M-phase (P21/c) Hf$_{0.5}$Zr$_{0.5}$O$_{2}$ ($\bar{1}$11) film with 5 layers of metal ions and vacuum on both sides, hafnium and zirconium occupying alternate planes, 5 H$_{2}$O added to each face of the 44 Å² cell
functional: r²SCAN+rVV10
remark: not checked against measurements; some molecules are loosely bound and turn easily; sensitive to the arrangement of H; the k-mesh can miss a band edge
ionisation energy (face with the higher vacuum level): 5.94 eV
ionisation energy (face with the lower vacuum level): 5.85 eV
electron affinity (face with the higher vacuum level): 1.60 eV
electron affinity (face with the lower vacuum level): 1.51 eV
calculated band gap (counting any surface states): 4.34 eV

a-MoO$_{3}$ surface (4.1 OH nm⁻²) representing the native oxide of molybdenum, reaction C6H6N* + H2O → aniline + OH* at a full inhibitor layer of aniline (bound by aniline + OH* → C6H6N* + H2O; 2.7 per nm²), 1.46 nm² supercell
functional: r²SCAN+rVV10
remark: this method missed its lab check on layers' densities and losses; from a constrained structure, not a true saddle; one patch of a glass that a learned potential made
activation barrier (from the adsorbed state): 0.75 eV
transition-state energy (relative to the separated reactants): 0.12 eV

gaseous AsClBr2, name: dibromochloroarsine
functional: ωB97M-V without VV10//ωB97X-D3(BJ)
dipole moment: 1.40 D

wurtzite AlN with Ti replacing Al at the 180° domain wall on (21$\bar{3}$0), IDB* domain wall, kink-to-kink distance 2½ cells, step carried by the kinks already present, charge state q = +1, planar defect density of 1 per 82 Å² of wall
functional: r²SCAN on r²SCAN+rVV10 geometries
remark: not checked against measurements; uncorrected for its images' field, which can attract the wall
barrier for the wall to step through the defect (easier direction): 0.799 eV
barrier for the wall to step through the defect (harder direction): 0.799 eV
highest overall climb for the wall to pass the defect (easier direction): 1.102 eV
highest overall climb for the wall to pass the defect (harder direction): 1.144 eV

4H-SiC(0001) with single-bilayer steps and hydrogen passivation everywhere but the reaction site, reaction SiHCl(g) → SiHCl* (addition to dangling bonds; the Si atom bridges the two sites) at two neighbouring atoms of a step's edge (bare C and bare C), 2.62 nm² surface cell
functional: r²SCAN+rVV10
remark: not checked against measurements
reaction energy (from the separated reactants to the product): -3.52 eV

baddeleyite-type hafnium oxide, Mn atom occupying a Hf lattice site ($\mathrm{Mn_{Hf}}$)
functional: r2SCAN
Bader charge of the Mn atom (defect charge +1): 2.01 e
Bader charge of the Mn atom (defect charge 0): 2.00 e
Bader charge of the Mn atom (defect charge -1): 1.83 e
Bader charge of the Mn atom (defect charge -2): 1.54 e

a-SiO$_{2}$ surface, OH coverage 4.1 nm⁻², etch step (*O)2SiF2 + HF(g) + NH3(g) → (*O)SiF3 + *OH + NH3(g) (HF breaking the Si-O back bond, with NH3 as the proton's relay; once the site has reacted with 1 HF), one Si at the site coordinated before the step to F at 1.57 and 1.58 Å and O at 1.59 and 1.61 Å, 1.45 nm² simulation cell
functional: transition-state theory on rev-vdW-DF2//r²SCAN+rVV10
remark: r2SCAN+rVV10 missed its lab check on barriers; a higher saddle may lie on the way; one patch of a glass that a learned potential made; one site of one small amorphous model; the products lie above the transition state; the surface is metastable, as it has a lower form
log10 of the rate constant of crossing the barrier in s⁻¹ (from the adsorbed state, 25 °C): 1.4
log10 of the rate constant of crossing the barrier in s⁻¹ (from the adsorbed state, 250 °C): 6.1
log10 of the rate constant of crossing the barrier in s⁻¹ (from the adsorbed state, 600 °C): 8.6

CC(O)CC(C)O* on Mo(321)
functional: optB88-vdW//rev-vdW-DF2
remark: the same calculation in rev-vdW-DF2 missed its lab check
formation energy (against CH4(g), H2O(g) and H2(g)): 4.47 eV

diamond cubic silicon, vacancy–vacancy complex ($\mathrm{Va_{Si}}$–$\mathrm{Va_{Si}}$), charge -1, spin 1/2, about Cs symmetry, nucleus: Si with 4 Si at 2.36 to 2.40 Å, 4.32 Å from the atom with the most spin, mean of 2 alike
functional: DD-PBE0 on HSE06 geometries
remark: the ground state is unsure; may not be the lowest state of this charge; may be spin-contaminated; not the lowest state that a search found
net spin on the atom (in its Voronoi cell): 0.042 electrons

pristine NiSi(010) in the Pnma setting with b as the smallest lattice parameter, surface Ni atom (bonded to 5 Si, and to Ga of the adsorbate; 0.1 Å below the adsorbate-free surface's top heavy atom) beside intact adsorbed GaEt3, surface concentration Γ = 0.89 nm⁻²
functional: r²SCAN+rVV10
remark: the thin slab distorts; the surface is metastable, as it has a lower form; partly dissociated, with a bond stretched by over 18%; at best metastable, as a reacted form is lower
shortest bond length Ni-Si: 2.26 Å
longest bond length Ni-Si: 2.61 Å
bond length Ni-Ga (to the adsorbate): 2.56 Å

non-crystalline Si$_{3}$N$_{4}$ with 4.3 surface NH$_{2}$ and 4.3 surface NH per square nanometer, inhibitor layer of benzotriazole (bound by benzotriazole + NH2* → C6H4N3* + NH3), 1.16 nm² supercell
functional: rev-vdW-DF2//r²SCAN+rVV10
remark: r2SCAN+rVV10 missed its lab check on layers' densities and losses; one patch of a glass that a learned potential made; the slab has a lower form
saturation coverage (until sites run out or further molecules gain over 0.6 eV less than the first): 3.4 molecules per nm²

O⁻ + N$_{2}$⁺ ion-pair channel of gas-phase N$_{2}$O under electron impact, parent molecule: nitrous oxide
functional: r²SCAN-D4//ωB97X-D3(BJ)
remark: not checked against measurements
thermochemical threshold energy at 0 K: 16.29 eV

non-crystalline In–Ga–Zn oxide with [In]:[Ga]:[Zn] = 1:1:2, O atom (bonded to 1 Ga and 3 Zn; 3.55 Å from the defect) at interstitial H (charge +1; as a hydroxyl; nearest metals Zn at 2.5 Å, Zn at 2.6 Å, Zn at 2.6 Å, Zn at 2.9 Å and Zn at 3.0 Å)
functional: r2SCAN
remark: not checked against measurements; a learned potential made the glass; includes a lasting rearrangement of the glass; without the cell's charged background, about 0.2 eV higher per unit of positive charge; with the core hole its sign may differ
initial-state O 1s binding-energy shift (relative to its element's mean in the defect-free film): -0.03 eV
initial-state O 1s binding-energy shift (relative to the same atom without the defect): 0.06 eV

underdense amorphous InGaZnO$_{4}$ of density 5.24 g/cm³, Zn atom (bonded to 4 O; 3.10 Å from the defect) at interstitial H (charge +1; as a hydroxyl; nearest metals Ga at 2.5 Å, Zn at 2.7 Å, In at 2.9 Å, Ga at 3.0 Å and In at 3.0 Å)
functional: HSE06 on r²SCAN geometries
remark: such values missed their lab check; a learned potential made the glass
quadrupole coupling C_Q of ⁶⁷Zn: 26.7 MHz

[Ce(H$_{3}$SiO$_{4}$)(H$_{2}$O)$_{7}$]²⁺(aq), dodecahedral, doublet, ligand bound by 1 O, protonated at O ×3; ligand, in any protonation state: silicate
functional: ωB97M-V/SMD//B3LYP-D4 with 12 explicit outer waters
total intrinsic atomic orbital charge on the outer waters: 0.43 e

CHCHCCHCH/θ-CuAl$_{2}$(001) (Al-terminated)
functional: rev-vdW-DF2
net Bader charge on the adsorbate: -2.95 e
work function change on adsorption (one adsorbate per 1.46 nm²): -0.16 eV
highest harmonic wavenumber of the adsorbate: 2956 cm-1